Simulation summary

ZrIn2 in I41/amd / DFT (r2SCAN) / magnetic moment: 0.0 μB per atom
Ba2TiSnO6 in Amm2 / DFT (r2SCAN) / magnetic moment: 0.0 μB per atom
In2ClF in Pmc2_1, orthorhombic / r²SCAN+rVV10 / magnetic moment: 0.0 μB per atom
CdGa$_{16}$Hg$_7$O$_{32}$ in P$\bar{4}$3m, #215 / r²SCAN+rVV10 / magnetic moment: 0.0 μB per atom
pure-silica chabazite (SiO2) in R-3m / DFT (r2SCAN) / magnetic moment: 0.0 μB per atom
Be$_2$F$_8$Hf in P4/nnc, #126 / r²SCAN0 / magnetic moment: 0.0 μB per atom
CN$_3$Sc$_4$ in P4/mmm, #123 / DFT (r2SCAN) / magnetic moment: 0.0 μB per atom
In$_2$MgN$_4$Sn in Pmn2$_1$, #31 / DFT (r2SCAN) / magnetic moment: 0.0 μB per atom